{"formula": "BiSnSc4Te2", "sg": "#10", "xc": "LDA", "remark": "doubtful: it includes the strain energy of another functional's geometry", "ΔHf [eV/atom]": -1.01}